formula & symmetry & system & theory & remark & result \\
\hline
clean (110) surface of molybdenum & - & Si atom (bonded to 4 Mo of the surface) of reacted SiH2I2 (split into Si (on Mo), 2 × H (on Mo) and 2 × I (on Mo)), θ = 0.89 nm⁻² & PBEsol ΔSCF on r2SCAN+rVV10 geometries & not checked against measurements; other products may be lower & core-level Si 2p3/2 binding-energy shift (relative to Si bonded to 2 H and 2 I in gaseous SiH2I2, after adding the adsorbate-free surface's work function) -4.77 eV \\
amorphous InGaZnO_x (In/Ga/Zn molar ratio 3/1/2) & - & In atom (with a share of the trapped electrons; neighbours O at 2.16, 2.23, 2.24, 2.31 and 2.34 Å; nearest metal In at 2.96 Å; 2.6 Å from the defect) at interstitial H (charge -1; as a hydroxyl; nearest metals Zn at 2.4 Å, Zn at 2.4 Å, In at 2.6 Å, In at 2.7 Å and In at 2.9 Å) & LAK ΔSCF on r2SCAN geometries & not checked against measurements; a learned potential made the glass; the structure isn't a minimum in HSE06; it may ionize in a larger cell; metals trap two of the electrons, and in HSE06 such forms are almost never as stable as charge +1; includes a lasting rearrangement of the glass; without the cell's charged background, about 0.2 eV higher per unit of positive charge & core-level In 3d binding-energy shift (relative to its element's mean in the defect-free film) -0.04 eV \\
α-cristobalite SiO2(101) with 4.9 F per nm² & - & etch step (*O)SiF3 + CF4(g) → *OCF3 + SiF4(g) (CF4 breaking the last Si-O back bond; once the site has reacted with 2 HF), 1.63 nm² cell & transition-state theory on rev-vdW-DF2//r2SCAN+rVV10 & r2SCAN+rVV10 missed its lab check on barriers & log10 of the rate of crossing the barrier in s⁻¹ (from the gas at 1 Torr, per free site, 25 °C) -56.1; log10 of the rate of crossing the barrier in s⁻¹ (from the gas at 1 Torr, per free site, 250 °C) -31.5; log10 of the rate of crossing the barrier in s⁻¹ (from the gas at 1 Torr, per free site, 600 °C) -18.3; log10 of the rate constant of crossing the barrier in s⁻¹ (from the adsorbed state, 25 °C) -47.0 \\
fluorine-on-oxygen substitutional defect in amorphous indium-gallium-zinc oxide (In:Ga:Zn molar ratio of 1:4:1) & - & site-averaged value & HSE & a learned potential made the glass; not checked against measurements; some of its traps are shallow in r2SCAN, and may ionise in a larger cell & transition level below conduction band (+1/-1) -0.48 eV \\
unsupported 5-cation-layer (111) slab cleaved from ferroelectric o-Hf$_{0.5}$Zr$_{0.5}$O$_2$ (Pca21) & - & spontaneous polarization along c, Hf/Zr/Hf/Zr plane sequence, top and bottom surfaces each with 1 NH$_3$ added per 45 Å² & r2SCAN+rVV10 & not checked against measurements; sensitive to the arrangement of H & vacuum level at the polarization's positive face minus that at its negative face -1.54 eV; change in ionisation energy from the bare film (from the bulk band edge, mean of both faces) -1.24 eV \\
the gas-phase dissociative electron attachment e⁻ + SiCl3(OSiH3) → SiCl2(OSiH3)⁻ + Cl & - & - & B2GP-PLYP-D3(BJ)//ωB97X-D3(BJ) & not checked against measurements & thermochemical threshold energy at 0 K 2.15 eV \\
a free-standing (001) film of 6 cation layers cut from β (C2/m) Ga2O3 & - & indexed on a 12.2 × 3.0 × 5.8 Å cell, 2×1 cell, with 4 H2O taken up on each face per 37 Å² cell & r2SCAN on r2SCAN+rVV10 geometries & not checked against measurements & energy relative to the bulk β (C2/m) phase and free H2O at 0 K -160.0 meV per cation \\
loss of one H atom from adsorbed CH$_3$C(C)C(CH)CH$_2$ to the Ru(10$\bar{1}$5) surface, leaving CH$_3$C(C)C(C)CH$_2$* and H* & - & - & optB88-vdW//rev-vdW-DF2 & the same calculation in rev-vdW-DF2 missed its lab check & activation barrier from the adsorbed reactant 0.01 eV \\
polar orthorhombic (Pca21) HfO2 with Ce on 6.25% of the cation sites & - & (111) film at +1% biaxial strain, one quasi-random Hf30Ce2O64 cell, uniform polarization reversal through the tetragonal structure & GGA-PBEsol & the same calculation in r2SCAN+rVV10 missed its lab check; real films switch at far lower fields & intrinsic coercive field from the path's steepest slope (forward) 15.1 MV/cm; intrinsic coercive field from the path's steepest slope (backward) 15.2 MV/cm \\
a-HfO$_2$ slab with 6.7 surface OH per nm² & - & reaction [I]* + Hf(NMe2)4 → NMe2* + [I]Hf(NMe2)3 (Hf(NMe2)4 = tetrakis(dimethylamido)hafnium) at a full inhibitor layer of iodoethane (bound by EtI → C2H5* + I*; 1.7 per nm²), less one molecule per cell,, A = 1.19 nm² per cell & optB88-vdW//r2SCAN+rVV10 & not checked against measurements; in the adsorbed product the ligand only bridges to the surface; one patch of a glass that a learned potential made; other bonds change too & reaction energy (from the separated reactants to the adsorbed products) -1.99 eV \\
CaNiGa$_2$ & Cmcm & r2SCAN-optimized geometry with lattice parameters a < c < b & HSE & - & mean Fermi velocity 7.96 ×10⁵ m/s \\
the aqueous cleavage of the Si-N bond of Si(CH3)(NH2)2-NHSiH3 (a cluster model of SiCN) by F⁻ & - & 3 further explicit waters, etchant at 1 mol/L, associative path & ωB97M-V/SMD//B3LYP-D4 & this method missed its lab check; ωB97M-V's Si-N barriers are far below those from measured etch rates & gas-phase electronic part of the Gibbs energy barrier at 25 °C -10.2 kJ/mol; continuum solvation part of the Gibbs energy barrier at 25 °C 24.0 kJ/mol; zero-point part of the Gibbs energy barrier at 25 °C 11.1 kJ/mol; thermal enthalpy part of the Gibbs energy barrier at 25 °C -9.4 kJ/mol; entropic (-TΔS) part of the Gibbs energy barrier at 25 °C 75.9 kJ/mol \\
CoSi & P2$_1$3 & freestanding 1.1-nm-thick (100)-oriented thin film, ordered adsorption of 5.2 H atoms per nm² on the upper surface of a film 20 atomic layers thick, both surfaces ending in Co/Si and cut 0.87 Å above the next Co/Si layer, current flow at 300 K along the in-plane <100> direction that conducts less & PBEsol on rescaled r2SCAN geometries & not checked against measurements; functionals differ widely on its moments & ballistic conductance per width 3.63 G₀/nm; ballistic conductance per cross-sectional area 0.257 ×10¹⁵ S/m²; ratio to the bulk's ballistic conductance per area 3.39; ratio to the bulk's conductivity (at the same constant relaxation time) 2.34; share of the ballistic conductance in the majority spin channel 40 %; ratio to the clean film's ballistic conductance (along the same crystal direction) 0.761 \\
gas-phase ion-pair formation e⁻ + GaMe(NH2)2 → GaMe(NH2)⁺ + NH2⁻ + e⁻ & - & - & PBE0-D3(BJ)//ωB97X-D3(BJ) & not checked against measurements & thermochemical threshold energy at 0 K 9.47 eV \\
corundum (Al$_2$O$_3$) & - & interstitial ruthenium, lowest-energy configuration for each charge state & r²SCAN & not checked against measurements & relaxation volume (charge +2, Fermi level at the valence band top) 16.0 Å³; relaxation volume (charge +2, Fermi level at the conduction band bottom) 31.9 Å³; slope of the formation energy with tensile biaxial strain in the (001) plane (charge +2, Fermi level at the valence band top) -151 meV/%; slope of the formation energy with tensile strain under uniaxial stress along [100] (charge +2, Fermi level at the valence band top) -53 meV/% \\
InGaZnO$_4$ (amorphous, low density, 5.24 g/cm³) & - & hydroxyl's O at interstitial H (charge +1) & LAK on r2SCAN geometries & such values missed their lab check; a learned potential made the glass; some sites aren't minima in HSE06; some sites include a lasting rearrangement of the glass & size of the quadrupole coupling C_Q of ¹⁷O (mean over 31 sites) 6.40 MHz; size of the quadrupole coupling C_Q of ¹⁷O (lowest of 31 sites) 5.25 MHz; size of the quadrupole coupling C_Q of ¹⁷O (highest of 31 sites) 7.34 MHz; scatter (1σ) of the size of the quadrupole coupling C_Q of ¹⁷O (over 31 sites) 0.57 MHz; size of the quadrupole coupling C_Q of ¹⁷O (mean over the 5 sites where it's bonded to 1 Ga and 1 Zn) 6.76 MHz; size of the quadrupole coupling C_Q of ¹⁷O (mean over the 4 sites where it's bonded to 2 In) 6.61 MHz \\
Ca$_2$N & R$\bar{3}$m & DFT-r2SCAN optimised crystal structure & GGA-PBEsol & without dispersion, so weakly bound layers or chains may lie too far apart & product ρλ of resistivity and mean free path (constant mean free path, along a) 22.5 ×10⁻¹⁶ Ω m²; product ρλ of resistivity and mean free path (constant mean free path, along c) 278 ×10⁻¹⁶ Ω m²; product ρλ of resistivity and mean free path (constant mean free path, from the conductivity's mean over directions) 32.4 ×10⁻¹⁶ Ω m² \\
Si-I & - & substitutional platinum atom, lowest-energy configuration for each charge state & r²SCAN & - & lowest principal value of the elastic dipole (positive if it expands the crystal) (charge +1, Fermi level at the valence band top) -3.7 eV; middle principal value of the elastic dipole (positive if it expands the crystal) (charge +1, Fermi level at the valence band top) -3.1 eV; highest principal value of the elastic dipole (positive if it expands the crystal) (charge +1, Fermi level at the valence band top) 4.7 eV \\
scission of the Si-N bond of Si(NH$_2$)$_2$F-NHSiH$_3$ (a Si3N4 model cluster) by H$_2$PO$_4$⁻ in aqueous solution & - & 3 added explicit waters, c(etchant) = 1 mol/L, along the associative path & ωB97M-V/C-PCM//B3LYP-D4 & this method missed its lab check; a structure keeps a stray imaginary mode & Gibbs energy of the product complex relative to the separated reactants (25 °C) -48.8 kJ/mol \\
gas-phase reaction Zn(triaz)2 → Zn(triaz) + triaz & - & triaz: 1,3-diisopropyltriazenido & ωB97M(2)//PBE0-D3(BJ) & not checked against measurements & bond dissociation enthalpy at 298 K 371.7 kJ/mol \\
thermal ALD of NiAl on Al/Ni-terminated NiAl(110) from Ni(EtCp)2, then AlH(CH3)2 & - & doses: 10 Pa for 2 s then 100 Pa for 10 s, with 5 s purges & a mean-field microkinetic model on optB88-vdW//rev-vdW-DF2 (worse than guessing on published processes) & this model missed its lab check; growth from the precursor alone may be false; the model has no sink for the precursor's carbon, so any that stays limits growth; saturation is unsure, as dense layers rebuild the surface; the cycles deposit an excess of the co-reactant's metal, with solid C favoured; the co-reactant alone keeps depositing its own metal & net Al growth per cycle (300 °C) 8.7 atoms/nm²; net Ni growth per cycle (300 °C) 0.00 atoms/nm² \\
unsupported 3-cation-layer (101) slab cleaved from ferroelectric o-ZrO$_2$ (Pca21) & - & polar axis ∥ c, adsorbate-free, P+ and P− faces refer to the as-cut slab & r2SCAN+rVV10 & not checked against measurements; the film left that phase as it relaxed, and what it became depends on the search & effective coordination number in cation layer 1 (counted from the polarization's positive face) 4.8; effective coordination number in cation layer 2 (counted from the polarization's positive face) 5.8; effective coordination number in cation layer 3 (counted from the polarization's positive face) 4.8 \\
amorphous indium zinc oxide with an atomic In:Zn ratio of 1:1 & - & O atom (bonded to 1 In and 3 Zn; 3.29 Å from the defect) at interstitial H (charge +1; as a hydroxyl; nearest metals Zn at 2.2 Å, Zn at 2.3 Å, In at 2.4 Å, Zn at 2.8 Å and In at 2.9 Å) & HSE06 on r2SCAN geometries & such values missed their lab check; a learned potential made the glass & quadrupole coupling C_Q of ¹⁷O -2.34 MHz \\
NH$_2$/NH-terminated β-Si$_3$N$_4$(0001) (6.0 NH$_2$ nm⁻², 6.0 NH nm⁻²) & - & reaction N-H* + SiH2I2 → N-SiH2I* + HI (first ligand exchange), A = 1.50 nm² per surface cell & r2SCAN+rVV10 & - & length of the new Si-N bond in the product 1.68 Å \\
ligand dissociation step on Al-terminated gamma-TiAl(110) (Al(CH$_3$CH(CH$_3$)O)(C$_2$H$_5$)$_2$* → Al(C$_2$H$_5$)$_2$* + CH$_3$CH(CH$_3$)O*) & - & - & RPBE//rev-vdW-DF2 & a reactant or product has no intact minimum & activation barrier from the adsorbed reactant 0.78 eV; energy of the transition state relative to the gas-phase reactant 0.17 eV \\
clean (111) surface of copper & - & Br atom (bonded to 3 Cu of the surface) of reacted HBr (split into Br (on Cu) and H (on Cu)), θ = 1.14 nm⁻² & RPBE ΔSCF on r2SCAN+rVV10 geometries & not checked against measurements; other products may be lower & core-level Br 3d5/2 binding-energy shift (relative to Br bonded to H in gaseous HBr, after adding the adsorbate-free surface's work function) -3.92 eV \\
gaseous BiCl2I & - & - & PBE0-D3(BJ) & - & Bi-Cl distance (centre to ligand) 2.429 Å; Bi-I distance (centre to ligand) 2.782 Å; intrinsic atomic orbital charge on the central Bi 0.99 e; Bader charge on the central Bi 1.39 e \\
gas-phase dissociation SeH(iPr)⁺ → SeH + iPr⁺ & - & - & ωB97M-V//ωB97X-D3(BJ) & not checked against measurements & dissociation energy at 0 K 1.16 eV \\
bare Mo(110) vs. amorphous Si$_3$N$_4$, NH$_2$ and NH densities 4.3 and 4.3 nm⁻² & - & initial uptake of dicarbonyl(methylcyclopentadienyl)(nitrosyl)molybdenum after the inhibitor (dimethylamino)trimethylsilane (100 Pa; a full layer wherever it stays), 10 Pa precursor partial pressure & transition-state theory on optB88-vdW//r2SCAN+rVV10 (no better than guessing on published processes) & r2SCAN+rVV10 missed its lab check on sticking probabilities; first steps on ideal surfaces, not a film's selectivity; one patch of a glass that a learned potential made; the slab has a lower form; this approach missed its lab check on selectivity; uptake on Mo(110) is rough & log10 of the uptake rate on Mo(110) over that on Si3N4 (150 °C) 5.7; log10 of the uptake rate on Mo(110) over that on Si3N4 (250 °C) 4.5; log10 of the uptake rate on Mo(110) over that on Si3N4 (350 °C) 3.8 \\
oxygen vacancy in amorphous In–Ga–O (In:Ga = 1:2) & - & 180-atom supercell, sample 4 & HSE06 + transition-state theory with r2SCAN prefactors & a learned potential made the glass; not checked against measurements; corrected for the glass's own relaxation & log10 of the defect's diffusivity in cm²/s (charge +2, at 100 °C) -17.9; log10 of the defect's diffusivity in cm²/s (charge +2, at 200 °C) -14.4; log10 of the defect's diffusivity in cm²/s (charge +2, at 300 °C) -12.2; log10 of the defect's diffusivity in cm²/s (charge +2, at 400 °C) -10.7 \\
V & Im$\bar{3}$m & vacancy-trapped carbon, equilibrium vacancies, 1 bar CH$_4$ + 1 bar H$_2$, compound formation excluded & PBEsol on rescaled r2SCAN geometries & not checked against measurements; run without spin, though r2SCAN would give the crystal moments & log10 of the solubility in C atoms per host atom (100 °C) -21.3; log10 of the solubility in C atoms per host atom (400 °C) -8.9; log10 of the solubility in C atoms per host atom (800 °C) -2.9 \\
bare TiN(100) & - & C atom (in C5H9O2; bonded to 3 H and C; one of 3 alike) of reacted tBuCOOH (split into C5H9O2 (on Ti) and H (on Ti)), coverage 0.86 per nm² & r2SCAN ΔSCF on r2SCAN+rVV10 geometries & not checked against measurements; other products may be lower & initial-state part of the C 1s shift (relative to C bonded to 3 H and C in gaseous tBuCOOH, after adding the adsorbate-free surface's work function) -0.68 eV \\